Calculated properties

Task: estimate the WC result for Cr₃Ge₂Mo₃ (space group R32) (m/n superlattice, m = 1, n = 1).
Answer: mean density of states in a window of roughly ±0.4 eV centred on E_F 0.688 states/eV per atom